Calculated properties

trigonal Ba1 Be1 H1 Sb1 [P3m1]
functional: r2SCAN+D4
computed smallest direct gap: 2.407 eV

hexagonal Ga₂S₃
functional: DD-r2SCANH
computed smallest direct gap: 3.507 eV
expt.: Ga2S3 (Cc): band gap = 2.8 eV

tetragonal ordered Mg₀.₂Cd₀.₈O [I4/m], +2% biaxial strain in the (100) plane
functional: vdW-DF
remark: doubtful: the gap is so narrow that the bands may be crossed or inverted
computed smallest direct gap: 1.238 eV

In1 Sb1, -2% uniaxial strain along [110]
functional: HISS
computed smallest direct gap: 0.696 eV
energy relative to the unstrained cell: 3.214 meV/atom
uniaxial stress, positive in tension: -1.500 GPa
expt.: unstrained In1 Sb1 (sphalerite, F-43m): band gap = 0.17 eV (300 K, direct)

monoclinic ordered In₀.₅Al₀.₂₅Ga₀.₂₅S [C2]
functional: r²SCAN
computed smallest direct gap: 1.227 eV

triclinic Cl4 I2 In1 Na3 [P1̄], +1% biaxial strain in the (001) plane
functional: TASK
computed smallest direct gap: 3.398 eV

monoclinic F2 H4 P2 Sn1 [C2/m], -1% biaxial strain in the (001) plane
functional: DD-PBE0
computed smallest direct gap: 3.130 eV

CrVO4-type InVO₄, +0.75% shear strain between [010] and [001]
functional: r²SCAN
computed smallest direct gap: 3.599 eV

rhombohedral ordered Sc₀.₄Ga₀.₄Al₀.₂N [R3m], on the lattice of In2Ga2AlN5
functional: HSE
computed smallest direct gap: 3.363 eV

monoclinic Rb2 Sb1 Te4 Y1 [P2/m]
functional: GGA-PBEsol
computed smallest direct gap: 1.305 eV

GeBi2Te4 [R-3m], on the lattice of SnBi2Te4
functional: SCAN+rVV10
computed smallest direct gap: 0.614 eV
expt.: unstrained GeBi2Te4 (R-3m): band gap = 0.18 eV

orthorhombic Cs1 Li2 P1 [Pmmn]
functional: LDA
computed smallest direct gap: 0.959 eV

3R-Lu₂CCl₂, at 3 GPa
functional: MS1
computed smallest direct gap: 1.192 eV

tetragonal Al1 Cu1 Sc4 Te8 [P4̄2m]
functional: HSEsol
computed smallest direct gap: 1.738 eV

hexagonal C1 Cs1 F1 O3 Pb1 [P6̄m2]
functional: DD-r2SCANH
computed smallest direct gap: 6.481 eV

orthorhombic Be3 Hg1 S2 Se2 [Pmm2]
functional: evGW@r2SCAN
computed smallest direct gap: 3.041 eV

monoclinic Hf3 N4 [C2/m], -2.25% biaxial strain in the (001) plane, other dimensions held
functional: vdW-DF2
computed smallest direct gap: 1.058 eV
expt.: unstrained Hf3 N4 (cubic Th3P4 type, I-43d): band gap = 1.8 eV (nearly direct; spectroscopy combined with theory, soft X-ray spectroscopy)

hexagonal Cl1 N1 Sr2 [P6₃/mmc], on the lattice of Ca2NCl
functional: GW (G0W0 from PBE)
computed smallest direct gap: 2.599 eV

rhombohedral Al₄C₃, -1% uniaxial strain along [1-100]
functional: HSE
computed smallest direct gap: 2.908 eV

chalcopyrite ZnGeAs2 [I-42d]
functional: HISS
computed smallest direct gap: 1.503 eV
expt.: band gap = 1.16 eV (chalcopyrite)

monoclinic ordered Cs₀.₅KRb₀.₅AuP [Pm], +2% biaxial strain in the (001) plane, other dimensions held
functional: DD-RSH-CAM
computed smallest direct gap: 1.909 eV

tetragonal As2 Mg4 P1 Rb1 [P4/mmm]
functional: GW (G0W0 from HSE06)
computed smallest direct gap: 2.278 eV

tetragonal Ag1 Ba1 Na1 S4 Sn1 [I4̄], at 2 GPa
functional: GGA-PBEsol
computed smallest direct gap: 1.562 eV

orthorhombic S1 Se2 Y2 [Immm], +1.5% biaxial strain in the (100) plane
functional: HSE
computed smallest direct gap: 2.410 eV